At the LDA level, PbSi$_3$ (space group #115) (on the lattice of SnSi3) shows an electronic DOS in a window of about ±0.2 eV centered on the Fermi energy of 0.061 states/eV per atom.

At the r2SCAN level, Ga$_2$Au$_2$CaSr (space group #164) shows a length of lattice vector a of 4.574 Å, a cell length c of 7.670 Å, a ρ$_{calc}$ of 7.900 g/cm³ and an avg. NN distance r$_{NN}$ of 2.850 Å.

According to LDA, Al$_2$GaN$_2$P (space group #119) has an enthalpy of formation of -0.82 eV atom⁻¹.

At the r2SCAN level, copper chromium diselenide (space group #160) (at 15 GPa) shows a volume change of -12.60 %.